Crystal & Space group & System & Method & Remark & Result \\
\hline
tetragonal TaTiRu$_{2}$ & No. 123 & - & PBE & - & volume 15.3 Å³ per atom \\
rhombohedral GeSiCSn & No. 160 & (11-20) face, 9.4 Å film & PBEsol & doubtful: it includes the strain energy of another functional's geometry & surface energy 1.24 J/m² \\